DFT results

DFT-PBE run on N3NbTiZr (space group Imm2), neutral vacancy on the zirconium sublattice, 30-atom host supercell finished: D(E) averaged from about 0.4 eV below to about 0.4 eV above EF = 0.377 states/eV per atom
vdW-DF run on Cl6GaLiPd (space group P-31c) finished: D(E) averaged from about 0.4 eV below to about 0.4 eV above EF = 0.493 states/eV per atom
DFT-r2SCAN run on AgTaS3 (space group Cmcm) finished: D(E) averaged from about 0.4 eV below to about 0.4 eV above EF = 0.039 states/eV per atom
DFT-PBEsol run on C3Ge5 (space group Cm) finished: D(E) averaged from about 0.4 eV below to about 0.4 eV above EF = 0.129 states/eV per atom
DFT-PBE run on Al7Cd (space group P2/m), zinc on the aluminum site (site 4 of 5), 7.14% Zn-doped finished: D(E) averaged from about 0.4 eV below to about 0.4 eV above EF = 0.396 states/eV per atom
r2SCAN+rVV10 run on NbS8SnTi2 (space group P-1) (remark: doubtful) finished: D(E) averaged from about 0.4 eV below to about 0.4 eV above EF = 0.302 states/eV per atom
DFT-PBE run on Co2NiSi6 (space group P-3m1), manganese on the cobalt site, 25% Mn-doped finished: D(E) averaged from about 0.4 eV below to about 0.4 eV above EF = 0.324 states/eV per atom, degree of spin polarisation around EF = -10.73 %, largest on-site spin moment = 1.351 Bohr magnetons
DFT-PBEsol run on Co2Si2Zr (space group I4/mmm), neutral antisite cobalt on the silicon sublattice, 25-atom host supercell finished: D(E) averaged from about 0.4 eV below to about 0.4 eV above EF = 0.640 states/eV per atom
DFT-PBE run on C4Si3Ta (space group P3m1) (remark: doubtful) finished: D(E) averaged from about 0.4 eV below to about 0.4 eV above EF = 0.227 states/eV per atom
rev-vdW-DF2 run on S4TaW (space group P-6m2), neutral vacancy on the tungsten sublattice, 24-atom host supercell finished: D(E) averaged from about 0.4 eV below to about 0.4 eV above EF = 0.646 states/eV per atom
DFT (LDA) run on AsGa4In2Sb5 (space group Pm), neutral vacancy on the gallium sublattice (site 2 of 4), 24-atom host supercell finished: D(E) averaged from about 0.4 eV below to about 0.4 eV above EF = 0.318 states/eV per atom
optB88-vdW run on ordered W0.5Mo0.5Te2 (space group P2_1/m), neutral vacancy on the tellurium sublattice (site 2 of 4), 24-atom host supercell finished: D(E) averaged from about 0.4 eV below to about 0.4 eV above EF = 0.388 states/eV per atom
DFT-PBE run on FeB-type HfSi (space group Pnma) finished: D(E) averaged from about 0.4 eV below to about 0.4 eV above EF = 0.284 states/eV per atom
DFT-r2SCAN run on Mo2N4TaW (space group P2/m), neutral antisite tungsten on the molybdenum sublattice (site 1 of 2), 32-atom host supercell finished: D(E) averaged from about 0.4 eV below to about 0.4 eV above EF = 0.413 states/eV per atom
DFT-r2SCAN run on ordered Sn0.5Ge0.5 (space group C2/m), silicon on the germanium site, 16.7% Si-doped, under +4.5% (010) epitaxial strain finished: D(E) averaged from about 0.4 eV below to about 0.4 eV above EF = 0.399 states/eV per atom
DFT-r2SCAN run on CsO4Te (space group I4_1/amd) finished: D(E) averaged from about 0.4 eV below to about 0.4 eV above EF = 0.843 states/eV per atom
rSCAN run on AlIn3 (space group Pm-3m) (remark: doubtful) finished: D(E) averaged from about 0.4 eV below to about 0.4 eV above EF = 0.466 states/eV per atom
DFT-PBEsol run on AsCu2Mn2Sb (space group P4mm), neutral antisite arsenic on the antimony sublattice, 24-atom host supercell finished: D(E) averaged from about 0.4 eV below to about 0.4 eV above EF = 0.444 states/eV per atom, degree of spin polarisation around EF = 0.69 %, M_tot per cell = 0.648 Bohr magnetons, largest on-site spin moment = 3.353 Bohr magnetons
DFT-PBEsol run on CTaZr2 (space group P6_3/mmc), oxygen on the carbon site, 25% O-doped finished: D(E) averaged from about 0.4 eV below to about 0.4 eV above EF = 0.812 states/eV per atom
DFT-r2SCAN run on ordered Zr0.5Ti0.5H2 (space group C2/m), neutral vacancy on the titanium sublattice, 24-atom host supercell (remark: doubtful: the average over energy may be far from the value at the Fermi level itself, and can even change the other way) finished: D(E) averaged from about 0.4 eV below to about 0.4 eV above EF = 0.278 states/eV per atom
DFT-PBE run on CaIn2 (space group P6_3/mmc) finished: D(E) averaged from about 0.4 eV below to about 0.4 eV above EF = 0.203 states/eV per atom
SCAN run on HfN4TiZr2 (space group Pmm2), neutral vacancy on the zirconium sublattice (site 2 of 2), 32-atom host supercell finished: D(E) averaged from about 0.4 eV below to about 0.4 eV above EF = 0.340 states/eV per atom
PBE+rVV10L run on CNNbTa (space group P3m1), oxygen on the nitrogen site, 25% O-doped, under -0.5% (0001) epitaxial strain finished: D(E) averaged from about 0.4 eV below to about 0.4 eV above EF = 0.367 states/eV per atom
LAK run on AgAuPt2 (space group P2/m), gallium on the gold site, 25% Ga-doped finished: D(E) averaged from about 0.4 eV below to about 0.4 eV above EF = 0.424 states/eV per atom